formula  system  theory  remark  result
α-cristobalite SiO2(101) surface with 4.9 single silanol groups per nm²  O atom (in Cl3HMoO2; bonded to H, O and Mo; donating an H bond to O) of the adsorbed product of the step O-MoCl4* + H2O2 → O-MoCl3(OOH)* + HCl (earlier: MoCl5 binds at O-H and loses Cl as HCl), adsorbate coverage of 0.61 per nm²  r2SCAN ΔSCF on r2SCAN+rVV10 geometries  not checked against measurements; the product may have lower forms; less sure, as electrons probably drifted into a level that the hole pulls down  O 1s CLS vs. gaseous H2O2 (O site bonded to H and O) -0.61 eV; O 1s CLS final-state component relative to gas-phase H2O2 O bound to H and O -2.56 eV
beta-gallium oxide  complex formed by hafnium substituting for gallium and zinc substituting for gallium, charge 0, on the Ga site with 6 O at 1.94 to 2.07 Å, atom: O with 1 Ga at 1.83 Å, 1 Hf at 1.97 Å and 1 Zn at 2.09 Å, 2.0 Å from the defect  PBEsol ΔSCF on r2SCAN geometries  such values missed their lab check  O 1s BE shift referenced to the same crystallographic site in the pristine host -0.05 eV; O 1s core-level shift with respect to the site-averaged pristine bulk value -0.27 eV
a-InGaZnO (In:Ga:Zn = 2:1:1)  O atom (of those within 4 Å) whose 1s level changes most at interstitial H (charge -1)  r2SCAN ΔSCF  not checked against measurements; a learned potential made the glass; without the cell's charged background, about 0.2 eV higher per unit of positive charge; some sites aren't minima in HSE06; some sites include a lasting rearrangement of the glass; most sites probably have a lower form  O 1s BE shift vs. the defect-free film's O mean (average of the 4 sites with 1 In, 1 Ga, and 1 Zn nearest neighbors) -0.32 eV
rock-salt magnesium oxide  complex formed by gallium substituting for magnesium and hydrogen in an interstitial position, charge 0, atom: O with 1 Ga at 1.93 Å and 5 Mg at 2.14 to 2.20 Å, 1.9 Å from the defect  r2SCAN ΔSCF  such values missed their lab check  O 1s core-electron binding energy shift (ΔCEBE) relative to the pristine lattice 0.70 eV; initial-state contribution to the O 1s core-level shift relative to the perfect crystal 0.98 eV; ΔEB(O 1s) due to final-state effects (vs. the pristine host) -0.28 eV